DFT results

r²SCAN run on SrLa2S2F4 [I4/mmm, tetragonal] finished: heat of formation = -3.74 eV atom⁻¹
ωB97X run on Ag2CuPO4 [P1, triclinic], -0.8% axial strain in the [001] direction finished: theoretical energy gap = 6.70 eV
rVV10 run on C12H9NOS2 [P21/c, monoclinic] (remark: doubtful: the cell isn't fully relaxed) finished: theoretical min. direct gap = 2.522 eV
r²SCAN run on InSc3N4 [R3m, rhombohedral], +2.4% isotropic strain within the (0001) plane finished: volume = 15.2 Å³ per atom
PBEsol run on orthorhombic MnAl6 finished: volume = 15.0 Å³ per atom
PBEsol run on CdBeTiSe4 [I-4, tetragonal] finished: volume = 24.5 Å³ per atom
HSE06 run on MgHg2Zn2S5 [C2221, orthorhombic] finished: theoretical min. direct gap = 1.766 eV
r²SCAN run on KAuTeSe2 [C2/c, monoclinic] finished: volume = 31.1 Å³ per atom